First-principles data

intermetallic Ta₂W₈Al₅ [Cmmm, No. 65], spin-paired calculation
functional: DFT (PBE)
formation energy from the elements: -0.08 eV/atom

K₂LiV₃O₉ (potassium lithium vanadium oxide) [Pna2₁, No. 33]
functional: r2SCAN+U
total magnetic moment per atom: 0.00 μ_B/atom